Formula & System & Theory & Remark & Result \\
\hline
bare (111) face of copper & reaction [C6H4N3]* + Ru(EtCp)2 → EtCp* + [C6H4N3]Ru(EtCp)* (Ru(EtCp)2 = bis(ethylcyclopentadienyl)ruthenium) at a full inhibitor layer of benzotriazole (bound by benzotriazole → C6H4N3* + ½ H2; 4.7 per nm²), 1.48 nm² supercell & optB88-vdW//r2SCAN+rVV10 & not checked against measurements; a surface atom is drawn up, over an unknown barrier; from a constrained structure, not a true saddle & transition-state energy (relative to the separated reactants) 5.41 eV; activation barrier (from the adsorbed state) 6.17 eV \\
a-HfO2 with an OH site density of 6.7 sites/nm² & reaction ZrCl4 → ZrCl3* + Cl*, 1.19 nm² supercell & ωB97M-V//r2SCAN+rVV10 & r2SCAN+rVV10 missed its lab check on barriers; one patch of a glass that a learned potential made & transition-state energy (relative to the separated reactants) -1.93 eV \\
N-bound MoF5 fragment from the reaction of MoF6 with surface N-H (byproduct HF) on amorphous Si3N4 having 4.3 NH2 and 4.3 NH per nm² & reaction MoF5* + H2 → MoHF4* + HF, 1.16 nm² supercell & HSE06-D3(BJ)//r2SCAN+rVV10 with a ωB97M-V cluster correction & not checked against measurements; its edge-sharing tetrahedra may be unusually reactive; one patch of a glass that a learned potential made; the precursor's own reaction is doubtful; the saddle may be that of another motion; the slab has a lower form & transition-state energy (relative to the separated reactants) 0.97 eV \\
clean (100) surface of TiN & reaction WF6 → WF5* + F* at a full inhibitor layer of acetylacetone (enol) (bound by Hacac → C5H7O2* + ½ H2; 3.4 per nm²), 1.78 nm² supercell & rev-vdW-DF2//r2SCAN+rVV10 & not checked against measurements & transition-state energy (relative to the separated reactants) 1.43 eV; shift of the transition-state energy by the inhibitor (inhibited less uninhibited surface, each at its best site) 3.78 eV \\
amorphous SiO2 with 4.1 OH per nm² & reaction O-H* + MoO2Cl2 → O-MoO2Cl* + HCl at a full inhibitor layer of butyltrihydroxysilane (bound by Si(nBu)(OH)3 + H* → SiC4H11O2* + H2O; 2.8 per nm²), 1.45 nm² cell & HSE06-D3(BJ)//r2SCAN+rVV10 & not checked against measurements; an unconfirmed saddle; one patch of a glass that a learned potential made; the slab has a lower form & transition-state energy (relative to the separated reactants) 0.28 eV; activation barrier (from the adsorbed state) 1.27 eV \\
bare (0001) face of ruthenium & reaction Hf(NMe2)4 → C8H23HfN4* + H* (by C-H scission; Hf(NMe2)4 = tetrakis(dimethylamido)hafnium) at a full inhibitor layer of acetic acid (bound by AcOH → C2H3O2* + ½ H2; 7.6 per nm²), 1.57 nm² supercell & r2SCAN+rVV10 & not checked against measurements; a higher saddle may lie on the way; the inhibitors move aside, over an unknown barrier & transition-state energy (relative to the separated reactants) 2.15 eV; activation barrier (from the adsorbed state) 2.73 eV; shift of the transition-state energy by the inhibitor (inhibited less uninhibited surface, each at its best site) 5.72 eV \\
bare (110) face of tungsten & reaction Mo(CO)6 → Mo(CO)6* (between the inhibitors) at a full inhibitor layer of (dimethylamino)trimethylsilane (bound by SiMe3(NMe2) → SiC5H14N* + ½ H2; 2.0 per nm²), 1.48 nm² supercell & rev-vdW-DF2//r2SCAN+rVV10 & not checked against measurements; the inhibitors move aside, over an unknown barrier; the top may be a constrained point on the way into the layer & transition-state energy (relative to the separated reactants) -0.16 eV \\
a-TiO2 with an OH site density of 4.1 sites/nm² & reaction O-H* + Ti(NMe2)4 → O-Ti(NMe2)3* + HNMe2 (Ti(NMe2)4 = tetrakis(dimethylamido)titanium) at a full inhibitor layer of aniline (bound by aniline + OH* → C6H6N* + H2O; 2.7 per nm²), less one molecule per cell,, 1.46 nm² supercell & r2SCAN+rVV10 & not checked against measurements; one patch of a glass that a learned potential made & transition-state energy (relative to the separated reactants) -0.85 eV; activation barrier (from the adsorbed state) 0.70 eV; reaction energy (from the separated reactants to the adsorbed products) -2.60 eV; reaction energy (from the separated reactants to the separated products) -2.14 eV \\
bare C54-TiSi2(001) & reaction Ru(EtCp)(NC4H4) → Ru(EtCp)* + NC4H4* (Ru(EtCp)(NC4H4) = (ethylcyclopentadienyl)(pyrrolyl)ruthenium), 1.57 nm² cell & RPBE//r2SCAN+rVV10 & r2SCAN+rVV10 missed its lab check on barriers; a higher saddle may lie on the way; the slab has a lower form & transition-state energy (relative to the separated reactants) -1.72 eV \\
a-Al2O3 with an OH site density of 7.2 sites/nm² & reaction O-H* + MoCl5 → O-MoCl4* + HCl at a full inhibitor layer of benzenethiol (bound by PhSH + OH* → C6H5S* + H2O; 2.7 per nm²), 1.11 nm² supercell & r2SCAN+rVV10 & not checked against measurements; from a constrained structure, not a true saddle; one patch of a glass that a learned potential made; the slab has a lower form & transition-state energy (relative to the separated reactants) -0.10 eV; activation barrier (from the adsorbed state) 1.58 eV; shift of the transition-state energy by the inhibitor (inhibited less uninhibited surface, each at its best site) 1.21 eV \\
amorphous SiOCN network in which 11% of the atoms are hydrogen (simulation cell Si40O40N18C10H14) & reaction Si-N + HCl → Si-Cl + H-N of one molecule with one Si-N bond, lowest value found among bonds of this type & r2SCAN+rVV10 & barely checked against measurements; the glass is a bond-switching model; probably about 0.2 eV too low, to judge by coupled cluster on molecules; the attacked bond doesn't fully break & transition-state energy (relative to the free gas and the empty glass) -0.48 eV \\
bare (0001) face of cobalt & reaction HfCl4 → HfCl3* + Cl* at a full inhibitor layer of aniline (bound by aniline → C6H6N* + ½ H2; 2.0 per nm²), less one molecule per cell,, 1.47 nm² supercell & r2SCAN+rVV10 & not checked against measurements; an unconfirmed saddle & transition-state energy (relative to the separated reactants) -2.42 eV; activation barrier (from the adsorbed state) 0.11 eV; shift of the transition-state energy by the inhibitor (inhibited less uninhibited surface, each at its best site) -0.35 eV \\